Task: estimate the DFT-r2SCAN result for the (110) facet of Ru$_{3}$WTi$_{4}$ [P4/mmm] (6.5 Å film).
Answer: γ$_{surf}$ 2.86 J/m^2